We ran PET-OMat-S (machine-learned potential) on YScSeS (space group Cm, #8) and found that its formation enthalpy is -1.82 eV atom⁻¹.

When Mg4NbO5 (space group I4/m, #87) is calculated with HSE06, the formation enthalpy is -2.28 eV atom⁻¹.

We ran OFR2 on LaScNi2Sn2 (space group P-3m1, #164) and found that its formation enthalpy is -0.71 eV atom⁻¹.

When Sn6SSe4Te (space group P3m1, #156) is calculated with PET-OMat-S (machine-learned potential), the formation enthalpy is -0.41 eV atom⁻¹.

We ran PBEsol on B3As2N (space group Cmc2_1, #36) and found that its formation enthalpy is -0.15 eV atom⁻¹.

When OsAgO4 (space group I-4, #82) is calculated with HSE06 (remark: doubtful: it includes the strain energy of another functional's geometry), the formation enthalpy is -0.47 eV atom⁻¹.

When MoVIr2 (space group P4/mmm, #123) is calculated with TM, the formation enthalpy is -0.39 eV atom⁻¹.

When Ba2MgS3 (space group P-3m1, #164) is calculated with SCAN (remark: doubtful: it includes the strain energy of another functional's geometry), the formation enthalpy is -2.06 eV atom⁻¹.

We ran PBEsol on CdCl3 (space group C2, #5) and found that its formation enthalpy is -0.81 eV atom⁻¹.

When Sb2B3P4As (space group R3m) is calculated with PBEsol, the formation enthalpy is 0.10 eV atom⁻¹.

When Ca2Si3O8 (space group C2/m, #12) is calculated with LDA (remark: doubtful: it includes the strain energy of another functional's geometry), the formation enthalpy is -3.27 eV atom⁻¹.

When SnTeH2 (space group R-3m, #166) is calculated with r2SCAN+rVV10, the formation enthalpy is 0.44 eV atom⁻¹.

When Pt3CuAl2 (space group P3m1, #156) is calculated with r2SCAN, the formation enthalpy is -0.35 eV atom⁻¹.

We ran r2SCAN on Ni3O8 (space group R-3, #148) (remark: not the ground state; doubtful: two programs disagree under PBEsol) and found that its formation enthalpy is -0.55 eV atom⁻¹.

When Mg2Si (cubic, Fm-3m) is measured, the formation enthalpy is -63.59 kJ/mol, or -0.2197 eV/atom. When Mg2Si (space group P6_3/mmc, #194) is calculated with r2SCAN+rVV10, the formation enthalpy is 0.17 eV atom⁻¹.

We ran PET-OMat-S (machine-learned potential) on CaGa2Al2 (space group P4/nmm, #129) and found that its formation enthalpy is -0.31 eV atom⁻¹.

When K2ZrRuO6 (space group Fm-3m, #225) is calculated with HSE06 (remark: doubtful: it includes the strain energy of another functional's geometry), the formation enthalpy is -1.80 eV atom⁻¹.

We ran PBEsol on TiMoCu (space group P4/nmm, #129) and found that its formation enthalpy is -0.17 eV atom⁻¹.

When Ag2Ga2TeS3 (space group C2) is calculated with LDA (remark: doubtful: it includes the strain energy of another functional's geometry), the formation enthalpy is -0.45 eV atom⁻¹.

When Ca2Pb3O8 (space group C2/m, #12) is calculated with r2SCAN, the formation enthalpy is -1.72 eV atom⁻¹.

We ran GAM on InAl3P4 (space group Cm, #8) and found that its formation enthalpy is -0.01 eV atom⁻¹.

We ran AM05 on ZnNi2AuN (space group P4/mmm, #123) and found that its formation enthalpy is -0.08 eV atom⁻¹.

When HfTa2WC4 (space group Pmm2) is calculated with PET-OMAD-S (machine-learned potential), the formation enthalpy is -0.57 eV atom⁻¹.

We ran vdW-DF-cx on Rb2KIrO6 (space group Fm-3m, #225) and found that its formation enthalpy is -1.28 eV atom⁻¹.

We ran rVV10 on Al4TeS3 (space group Cm, #8) and found that its formation enthalpy is -0.82 eV atom⁻¹.

When La2PSb (space group P4/mmm) is calculated with RPA@r2SCAN (remark: doubtful: it includes the strain energy of another functional's geometry), the formation enthalpy is -1.46 eV atom⁻¹.

We ran SOGGA11 on YRhBC (space group P4/nmm) and found that its formation enthalpy is -0.70 eV atom⁻¹.

When In3B2As5 (space group R3m) is calculated with r2SCAN, the formation enthalpy is 0.08 eV atom⁻¹.

We ran PBEsol on AlNi2Cu3 (space group P6/mmm, #191) and found that its formation enthalpy is -0.01 eV atom⁻¹.

We ran SevenNet-0 (machine-learned potential) on K3SbSe3 (space group R3m, #160) and found that its formation enthalpy is -0.93 eV atom⁻¹.

We ran MACE-MPA-0 (machine-learned potential) on SnSi6C2Ge5 (space group R3m, #160) and found that its formation enthalpy is 0.27 eV atom⁻¹.

We ran PBEsol on Pb2GeSn (space group P3m1, #156) and found that its formation enthalpy is 0.26 eV atom⁻¹.